DFT results

[B3LYP-D4/C-PCM with 12 explicit outer waters] [Ge(C₆H₄NO₂)(OH)₄]− in water, octahedral, singlet, ligand bound by 1 carboxyl O and 1 ring N; ligand, in any protonation state: picolinate: mean length of the Ge–O bonds to the ligand's carboxyl donors = 1.977 Å, average Ge–N(ring) bond length = 2.113 Å, average Ge–OH bond length = 1.875 Å, number of H-bonds donated to outer-shell waters = 4, number of H-bonds accepted from outer-shell waters = 8